We ran transition-state theory with Eckart tunneling on ωB97M-V//ωB97X-D3(BJ) on the gas-phase ligand transfer Ru(CH2CHCH2)2(1,5-cod) + Si2H6 → RuH(CH2CHCH2)(1,5-cod) + CH2CHCH2SiH2SiH3 (cod: 1,5-cyclooctadiene) (remark: not checked against measurements) and found that its log10 of the reaction probability per collision (100 °C, high-pressure limit) is -20.4, its log10 of the reaction probability per collision (200 °C, high-pressure limit) is -17.2, its log10 of the reaction probability per collision (300 °C, high-pressure limit) is -15.1 and its log10 of the reaction probability per collision (400 °C, high-pressure limit) is -13.6.

When Hf0.5Zr0.5O2:Sc (Pca2₁, 12.5% cation-site substitution, 3.12% of O sites vacant for charge balance) ((001) layer under equibiaxial strain of 0%, one Hf14Zr14Sc4O62 special quasi-random cell, domain-wall-free polarization reversal through the tetragonal phase) is calculated with r2SCAN+rVV10, the mean travel of the anions relative to the cations is 0.463 Å and the effective charge of an anion over its travel is -1.96 e.